SnGeSiN4 (P21/m) | DFT (PBE) | electron band mass: 0.27 m₀